Q: What does HSE06 ΔSCF on r2SCAN+rVV10 geometries give for a surface Hf atom (bonded to 6 O and H; 1.9 Å below the adsorbate-free surface's top heavy atom) beside intact adsorbed SiH3Cl on hydroxylated m-HfO₂(-111) with terminal and bridging OH coverages of 2.3 and 2.3 nm⁻² (coverage 0.76 per nm²) (remark: its lab check passed, but had no case like this; partly dissociated, with a bond stretched by over 18%; at best metastable, as a reacted form is lower; less sure for a transition metal in a compound)?
A: The binding energy offset of the hafnium 4f7/2 photoemission peak from the substrate's own peak is 0.06 eV.